Calculated properties

IGZO in P2/m, Li_Zn-Si_Ga, Ga and Zn ordered in rows, charge +1, spin 1/2, about C1 symmetry, nucleus: Ga with 5 O at 1.87 to 2.08 Å, 1.92 Å from the atom with the most spin
functional: PBEsol on HSE06 geometries
remark: the isotropic part lacks core polarization
gallium-69 contact hyperfine constant: -70.1 MHz
axial hyperfine coupling constant b of ⁶⁹Ga (with A∥ = a + 2b): -0.91 MHz

Ti-doped monoclinic Hf0.5Zr0.5O2 (P21/c) with 6.25% of cation sites substituted, Hf15Zr15Ti2O64 SQS supercell, one configuration, matched to the polar phase's (111) plane at 0% biaxial strain, own lowest-energy orientation
functional: r2SCAN
remark: not checked against measurements; the monoclinic phase is strongly distorted
smallest pseudocubic lattice constant: 5.068 Å
intermediate pseudocubic lattice constant: 5.174 Å
max(a_pc, b_pc, c_pc): 5.409 Å

gas-phase dissociation TiMeCl2 → TiMeCl + Cl
functional: B2GP-PLYP-D3(BJ)//ωB97X-D3(BJ)
remark: not checked against measurements
D_0: 4.81 eV

gaseous Mo(OMe)3, name: trimethoxomolybdenum
functional: CCSD(T)//ωB97X-D3(BJ)
remark: not checked against measurements; a ground state's spin is unsure
adiabatic IE: 6.27 eV

silicon in Fd-3m, pulled along [111] under a steady isostatic pressure of 8 GPa, otherwise free to deform, stress and strain zeroed after pressurization
functional: HSE06 on r2SCAN geometries
remark: on a coarse k-mesh that may miss the band edges
band gap at the r2SCAN maximum stress: 0.00 eV

gas-phase protolysis Pt(acac)2 + HCOOH → Pt(HCOO)(acac) + Hacac, Hacac: acetylacetone (enol), acac: acetylacetonate
functional: transition-state theory with Eckart tunneling on r2SCAN-D4//ωB97X-D3(BJ)
remark: the same calculation in ωB97M-V missed its lab check on rates; part of the path wasn't followed, so the barrier may be higher
log₁₀ of the rate coefficient in cm³ molecule⁻¹ s⁻¹ at 100 °C in the high-pressure limit: -21.1
log₁₀ of the rate coefficient in cm³ molecule⁻¹ s⁻¹ at 200 °C in the high-pressure limit: -19.7
log₁₀ of the rate coefficient in cm³ molecule⁻¹ s⁻¹ at 300 °C in the high-pressure limit: -18.7
log₁₀ of the rate coefficient in cm³ molecule⁻¹ s⁻¹ at 400 °C in the high-pressure limit: -18.0

β-silicon nitride, B_Si-P_Si, charge +1, spin 1/2, about C1 symmetry, nucleus: Si with 4 N at 1.72 to 1.77 Å, 3.25 Å from the atom with the most spin
functional: PBEsol on HSE06 geometries
site spin magnetisation (Voronoi-cell integration): 0.001 electrons

aqueous reaction with reactants HOCl and GeH2(GeH3)2 and products HCl and GeH2(GeH3)(OGeH3), 1 molar in pure water, molecules treated as undissociated, explicit solvent omitted
functional: ωB97M-V/SMD//B3LYP-D4
remark: checked against only a few measurements
ΔG of reaction (25 °C): -256.7 kJ mol⁻¹
reaction electronic energy: -259.5 kJ mol⁻¹

CHC(O)NC* → CNCO* + CH* on Ru(10-15)
functional: RPBE//rev-vdW-DF2
E_a from the adsorbed reactant: 0.66 eV

m-hafnium oxide, Si_Hf-Va_O, charge -1, spin 1/2, on the O site with 3 Hf at a mean 2.08 Å, about C1 symmetry, nucleus: O with 1 Si at 1.74 Å and 2 Hf at 2.09 to 2.13 Å, 1.74 Å from the atom with the most spin
functional: PBEsol on HSE06 geometries
remark: the sign means little, as η is near 1
¹⁷O NQCC: -2.41 MHz

Ta_3 cluster adsorbed on a freestanding MoS2 monolayer with a top-side S vacancy concentration of 1/16
functional: r2SCAN+rVV10
remark: this method missed its lab check; reactions weren't searched for, so a lower one may exist
energy of a surface-bond-breaking form relative to the ground-state intact form: -2.84 eV

Ca+Ti co-substituted AlN in the zinc blende structure (cation site fractions: Ca 8.33%, Ti 8.33%), σ = 0, single SQS configuration, Al40Ca4Ti4N48
functional: r2SCAN+rVV10
effective number of nearest neighbors of N: 3.8
mean bond length of nitrogen atoms: 1.907 Å

one Au atom on free-standing pristine monolayer 1T-TiS2
functional: r2SCAN+rVV10
remark: not checked against measurements
cross-layer diffusion barrier starting at the landing site: 2.03 eV

oxygen-vacancy–sulfur complex near the interface of an amorphous Al2O3 film on amorphous InGaZnO4, in the amorphous InGaZnO4, 2.4 Å away from interface 1
functional: TASK
remark: one site in one model; shallow levels aren't counted; includes a wider rearrangement of the stack
preferred charge state for a Fermi level at the valence band top of amorphous InGaZnO4: 4 e
q at E_F = E_CBM of amorphous InGaZnO4: 0.00 e

sapphire (alumina), F_O-Va_Al, charge -1, spin 1/2, about C1 symmetry, nucleus: Al with 6 O at 1.75 to 2.08 Å, 1.94 Å from the atom with the most spin
functional: DD-PBE0 on HSE06 geometries
remark: the isotropic part lacks core polarization
²⁷Al Fermi contact coupling A_iso: -15.4 MHz
axial hyperfine coupling constant b of ²⁷Al with A∥ = a + 2b: 1.33 MHz

clean C(100)-(2×1) surface of diamond, with symmetric dimers, after uptake of 7.9 O atoms/nm², reaction 1/2 O2(g) → O(surface), 1.01 nm² surface cell
functional: r2SCAN+rVV10
remark: this method missed its lab check on metals; a rebuilt layer, which a real surface needn't reach; r2SCAN+rVV10's magnetism here may be an artefact
coverage-averaged reaction energy, 0 → this coverage: -2.87 eV
mean ΔE_rxn from 4.0 nm⁻² up to this coverage: -2.83 eV

cyclo[CH2CH2CH2CHCH] adsorbed on Si-terminated NiSi2(111)
functional: detailed balance with unit sticking on rev-vdW-DF2
remark: this method missed its lab check on binding energies
desorption rate constant at 200 °C, log10(k/s⁻¹): 6.0
desorption rate constant at 300 °C, log10(k/s⁻¹): 8.1
desorption rate constant at 400 °C, log10(k/s⁻¹): 9.6

a Ge dangling bond (backed by three Ge) near the interface of HfO2 on Ge(001), 0.7 Å into the Ge from interface 2, the lower (001) face of Ge against HfO2, total charge 0, reaction: Ge• + H2 → Ge-H + H
functional: r2SCAN
remark: one path at one site in one model; the released atom ends up bonded, not free; an end point may not be fully relaxed; more than one step, with one saddle converged; the path dips below its end; only H's modes are counted; not checked against measurements
zero-point vibrational energy (ZPVE) correction to the forward barrier height, with H: -0.162 eV
zero-point correction to the forward migration or reaction barrier for ²H: -0.115 eV
ΔE_ZPE,rev (H): -0.128 eV
zero-point vibrational energy correction to the reverse activation barrier, deuterium isotope: -0.090 eV
zero-point energy of the products minus that of the reactants, with hydrogen: -0.035 eV
zero-point energy correction to the reaction energy, with deuterium: -0.025 eV

bare Al(111), surface Al atom (bonded to 7 Al, and to Cl of the adsorbate; 0.3 Å above the adsorbate-free surface's top heavy atom) beside the adsorbed product of the step MoO2Cl2 → MoOCl2* + O*, coverage 0.91 per nm²
functional: RPBE ΔSCF on r2SCAN+rVV10 geometries
remark: its lab check passed, but had no case like this; the product may have lower forms
binding energy of the Al 2p3/2 photoemission line (zero at the Fermi level, calibrated using one measured line): 73.11 eV
ΔE_B(Al 2p3/2) relative to the substrate line: 0.46 eV

O-vacancy defect in a-In-Ga-Zn-O of metal composition In:Ga:Zn = 5:1:6 (atomic), E_F = E_CBM, μ = ½E(O2)
functional: DD-PBE0
remark: a learned potential made the glass; not checked against measurements
standard deviation over samples of the formation energy at the most stable site, charge +2: 0.36 eV
standard deviation over samples of the formation energy at the most stable site, charge 0: 0.20 eV

aq. HO2⁻ oxidation of SiH2(OH)-SiH2OH (Si-Si bond, Si cluster model), 3 extra explicit H2O, [etchant] = 1 M, multistep oxidation pathway
functional: LC-ωPBE-D3(BJ)/SMD//B3LYP-D4
remark: this method missed its lab check
free energy of activation ΔG_act (25 °C, max. rise from reactants or any prior minimum): 58.0 kJ mol⁻¹
log10 of the per-bond transition state theory rate in s⁻¹ at 25 °C in 1 M etchant: 2.6

Rh2Si-terminated MnP-type RhSi(101) / 7.7 Cl atoms per nm² / Rh2Si-terminated MnP-type RhSi(101) junction, stack order from bottom to top, close-packed directions parallel, twin-related electrodes
functional: LAK + Landauer transport
remark: the same calculation in r2SCAN missed its lab check on sharp joins of pure metals; an idealized interface; sensitive to the cell, as the crystal has few channels
specific resistance: 14.8 fΩ m²
mean electron reflectivity: 72.5 %
G/A (Landauer): 0.04914 ×10¹⁵ S/m²

the reaction CH2NH* → CHNH* + H* on Ru/Si-terminated CsCl-type RuSi(110)
functional: r2SCAN+rVV10//rev-vdW-DF2
remark: not checked against measurements
energy of reaction with all species adsorbed separately: 0.26 eV

bare Mo(110), reaction InMe3 → InMe2* + Me* (InMe3 = trimethylindium) at a full inhibitor layer of aniline (bound by aniline → C6H6N* + ½ H2; 2.6 per nm²), 1.54 nm² cell
functional: r2SCAN+rVV10
remark: an unconfirmed saddle
transition-state Bader charge of the reacting In atom: 1.28 e
transition-state Bader charge of the reacting C atom: -0.43 e